DFT results

DFT-r2SCAN run on HfZr2TiO8 [Cm, no. 8], -3.6% uniaxial strain along [100] finished: atomic volume = 13.3 Å³ per atom
WC run on bismuth sulphide (Bi2S3), 2D slab, +1% biaxial strain in its plane finished: electron affinity χ = 5.75 eV
GFN1-xTB (tight binding) run on niobium(IV) sulfide (NbS2), 2D slab, -1.5% uniaxial strain in its plane, at right angles to a shortest lattice vector finished: electronic DOS in a window of about ±0.2 eV centered on the Fermi energy = 1.456 states/eV per atom, strain-induced change in total energy = 0.909 meV/atom, σ2D (uniaxial, tensile positive) = -0.734 N/m
DFT-PBE run on MoSnPt2S8 [C2/m] finished: magnetic moment per atom = 0.16 μ_B/atom
DFT-r2SCAN run on Pb2ZrFeO6 [Fm-3m, no. 225] finished: electronic DOS in a window of about ±0.2 eV centered on the Fermi energy = 0.384 states/eV per atom, spin polarisation near the Fermi level = -99.99 %, largest atomic spin magnetic moment = 1.701 μB
DFT-PBE run on CuNbWO6 [R3, no. 146] (remark: doubtful) finished: hole conductivity effective mass (directional harmonic mean) = 3.983 m_0
DFT-PBE run on Ru3Al [Immm] finished: electronic DOS in a window of about ±0.2 eV centered on the Fermi energy = 0.957 states/eV per atom, average Fermi velocity = 3.108 10⁵ m/s, direction-averaged Drude plasma frequency = 5.022 eV, ⟨ρλ⟩ (orientational average) = 7.754 10⁻¹⁶ Ω m²
DFT-PBEsol run on CuZr [R-3m, no. 166] finished: enthalpy of formation = 0.19 eV/atom
RPBE run on ordered HfSe1.25Te0.75 [Cm, no. 8], Cm order with 50% unlike pairs (remark: doubtful: it includes the strain energy of another functional's geometry) finished: enthalpy of formation = -1.07 eV/atom
r2SCAN+rVV10 run on HfZrCrN3 [P3m1, no. 156] finished: electronic DOS in a window of about ±0.4 eV centered on the Fermi energy = 0.290 states/eV per atom, largest atomic spin magnetic moment = 2.578 μB
PET-OMat-S (machine-learned potential) run on KVH3 [Pm-3m] finished: incompressibility = 48 GPa
rigid-ion Morse (force field) run on TiSiO4 [Cmmm], -1% biaxial strain in the (001) plane finished: strain-induced change in total energy = 2.702 meV/atom, average in-plane stress (σxx + σyy)/2 (tensile > 0) = -4.723 GPa
PBE+D3(BJ) run on ordered GaTe0.5Se0.5 [P-3m1, no. 164], +2% biaxial strain in the (0001) plane, other dimensions held finished: strain-induced change in total energy = 6.080 meV/atom, average in-plane stress (σxx + σyy)/2 (tensile > 0) = 1.849 GPa
DFT-PBE run on MnCd [Pm-3m, no. 221] (remark: not the ground state; without LO-TO splitting) finished: highest phonon wavenumber at q = 0 (without LO–TO splitting) = 174 cm-1
BLYP run on Pb4C3Ge [Amm2], -3% biaxial strain in the (010) plane finished: electronic DOS in a window of about ±0.2 eV centered on the Fermi energy = 0.263 states/eV per atom, strain-induced change in total energy = 14.00 meV/atom, average in-plane stress (σxx + σyy)/2 (tensile > 0) = -3.031 GPa
PBE+D3(BJ) run on hafnium(IV) selenide (HfSe2) [P63/mmc, no. 194] finished: ρ = 7.705 g/cm^3, avg. NN distance rNN = 2.685 Å, a-axis lattice constant = 3.632 Å, lattice constant c = 12.70 Å, shortest interatomic distance involving Hf = 2.685 Å [expt.: HfSe2 (P-3m1): density = 7.46 g/cm³]
r2SCAN+rVV10 run on InBNP [Pmm2] finished: theoretical energy gap = 0.00 eV
r2SCAN+rVV10 run on Ti3Ir3GeSi2 [P-62m, no. 189] finished: theoretical energy gap = 0.00 eV
PET-OMAD-S (machine-learned potential) run on Ta3CN2 [C2/m, no. 12] finished: atomic volume = 10.7 Å³ per atom
PET-OMAD-S (machine-learned potential) run on GePb5C5Sn [Cm, no. 8], +3% biaxial strain in the (001) plane, other dimensions held finished: strain-induced change in total energy = 20.44 meV/atom, average in-plane stress (σxx + σyy)/2 (tensile > 0) = 5.194 GPa
DFT-PBEsol run on Ru [Fm-3m] finished: electronic DOS in a window of about ±0.2 eV centered on the Fermi energy = 1.098 states/eV per atom, average Fermi velocity = 6.678 10⁵ m/s
DFT-PBE run on Mn3Ir [P63/mmc, no. 194] finished: a-axis lattice constant = 5.167 Å, lattice constant c = 4.040 Å, ρ = 12.69 g/cm^3, avg. NN distance rNN = 2.459 Å, shortest Ir–X distance (X in the first shell) = 2.567 Å, longest Ir bond length in the first coordination shell = 2.585 Å [expt.: Mn3Ir (L12 (AuCu3 type), Pm-3m): density = 11070 kg/m³]
DFT-r2SCAN run on In3Al3N4As2 [P3m1, no. 156], +1.5% biaxial strain in the (0001) plane finished: a-axis lattice constant = 3.676 Å, lattice constant c = 17.56 Å, ρ = 5.103 g/cm^3, avg. NN distance rNN = 2.119 Å, shortest As–X distance (X in the first shell) = 2.348 Å, longest As bond length in the first coordination shell = 2.647 Å
DFT-PBEsol run on ordered Mg0.75Cd0.25S [P-43m, no. 215], -4.5% biaxial strain in the (111) plane, other dimensions held finished: hole conductivity effective mass (directional harmonic mean) = 0.596 m_0, strain-induced change in total energy = 43.85 meV/atom, average in-plane stress (σxx + σyy)/2 (tensile > 0) = -7.199 GPa